formula, symmetry, method, density of states at the Fermi level [per eV per atom]
PdPt2Cu5, I4/mmm, DFT (r2SCAN), 0.28